First-principles data

Within PET-OMAD-S (machine-learned potential), RbCdBiBrCl5 (P1) is found to have a S-wave velocity of the polycrystalline material of 1.099 km/s and a Debye temperature derived from elastic moduli of 113.9 K. Within DFT-PBEsol, tetragonal BaFeMoP₂ (No. 119) is found to have a S-wave velocity of the polycrystalline material of 2.564 km/s and a Debye temperature derived from elastic moduli of 317.8 K. tetragonal ordered Sr₀.₅Ca₁.₅CuSb (No. 115) was studied in DFT-PBEsol, where its S-wave velocity of the polycrystalline material equals 2.340 km/s and its Debye temperature derived from elastic moduli equals 262.2 K. Within DFT-PBEsol, tetragonal ordered Ba₂.₅Sr₀.₅LaIn₄ (No. 139) is found to have a S-wave velocity of the polycrystalline material of 1.685 km/s and a Debye temperature derived from elastic moduli of 172.2 K.